| Crystal | Space group | Theory | Calculated bandgap [eV] |
|---|---|---|---|
| Ni$_3$PtCo$_2$ | R$\bar{3}$m, rhombohedral | LDA | 0.00 |